[r²SCAN ΔSCF] MgO, pair made of a Na dopant on a Mg site and a missing O atom (Na_Mg–V_O), charge +1, atom: Na with 5 O at 2.17 to 2.21 Å, part of the defect (remark: such values missed their lab check, which had only other elements): Na 1s BE shift referenced to the sodium-on-magnesium defect with charge -1 = 1.49 eV, initial-state Na 1s binding-energy shift with respect to the Na_Mg defect with charge -1 = 1.51 eV, final-state contribution to the Na 1s core-level shift relative to Na on the Mg site in charge state -1 = -0.02 eV